[HSE06 ΔSCF on r2SCAN+rVV10 geometries] α-cristobalite SiO2(101) with 4.9 single silanols per nm², S atom (in ClHSSb; bonded to H and Sb; accepting an H bond from O) of the adsorbed product of the step O-SbCl2* + H2S → O-SbCl(SH)* + HCl (earlier: SbCl3 binds at O-H and loses Cl as HCl), coverage 0.61 per nm² (remark: not checked against measurements; the product may have lower forms; less sure, as electrons probably drifted into a level that the hole pulls down): S 2p3/2 BE shift from S with 2 bonded H neighbors in H2S vapor = -1.60 eV
[PBEsol on HSE06 geometries] 4H-SiC (P63mc), Sc on Si's site next to a vacancy of C, 4H polytype, charge 0, spin 1/2, on the hexagonal site of C and the quasi-cubic site of Si, about Cs symmetry, nucleus: Si with 3 C at 1.86 to 1.88 Å, with the most spin (remark: the isotropic part lacks core polarization): ²⁹Si isotropic hyperfine coupling constant = -177 MHz, axial component b of the ²⁹Si hyperfine tensor (A∥ = a + 2b) = -35.7 MHz